Computed values

Calculations on rock-salt GaP in Fm-3m with r2SCAN meta-GGA yield an average DOS within approximately ±0.2 eV of the Fermi level of 0.502 states/eV per atom and a mean magnitude of the group velocity on the Fermi surface of 8.153 10⁵ m/s.

With DFT (PBE), we obtain for AlIr in R-3m (on the lattice of AlCu) an average DOS within approximately ±0.2 eV of the Fermi level of 0.457 states/eV per atom and a mean magnitude of the group velocity on the Fermi surface of 7.652 10⁵ m/s.

With PW91, we obtain for Pt3Cu2Hg3 in #99 ((001) plane strained biaxially by +1%) an average DOS within approximately ±0.2 eV of the Fermi level of 0.336 states/eV per atom.

Calculations on Mn2Fe2N in Cmmm with optB88-vdW yield an average DOS within approximately ±0.2 eV of the Fermi level of 1.268 states/eV per atom, a DOS spin polarization near EF of 10.83 % and a maximum atom-resolved spin moment of 1.951 Bohr magnetons.

With DFT (PBE), we obtain for LiAg3 in #65 (same cell size and shape as AuAg3) an average DOS within approximately ±0.2 eV of the Fermi level of 0.306 states/eV per atom and a mean magnitude of the group velocity on the Fermi surface of 10.53 10⁵ m/s.

With WC, we obtain for MgW in Cmmm (-3% biaxial strain in the (010) plane) an average DOS within approximately ±0.2 eV of the Fermi level of 0.553 states/eV per atom.

With DFT-LDA, we obtain for CoNiGeSi in P21 (-0.5% biaxial strain in the (010) plane) an average DOS within approximately ±0.2 eV of the Fermi level of 0.477 states/eV per atom.

With DFT (PBE), we obtain for CaAgGe in #189 ((0001) biaxial strain, ε∥ = +1.5%, ε⊥ = 0) an average DOS within approximately ±0.2 eV of the Fermi level of 0.604 states/eV per atom, an elastic strain energy of 3.779 meV atom⁻¹ and a half-trace of the in-plane stress tensor (compression negative) of 1.778 GPa.

With DFT (PBE), we obtain for CsCl-type CoAl ((110) plane strained biaxially by -0.5%) an average DOS within approximately ±0.2 eV of the Fermi level of 0.436 states/eV per atom, a mean magnitude of the group velocity on the Fermi surface of 3.091 10⁵ m/s, an elastic strain energy of 0.710 meV atom⁻¹ and a half-trace of the in-plane stress tensor (compression negative) of -2.020 GPa.

With DFT (PBE), we obtain for Ga4PAsSb2 in R3m (on the lattice of Al4PAsSb2) an average DOS within approximately ±0.2 eV of the Fermi level of 0.042 states/eV per atom.

Calculations on La2HgPbSi2 in Imm2 with optB88-vdW yield an average DOS within approximately ±0.2 eV of the Fermi level of 0.386 states/eV per atom.

With DFT (PBEsol), we obtain for Nb2InC MAX phase in #194 an average DOS within approximately ±0.2 eV of the Fermi level of 0.436 states/eV per atom.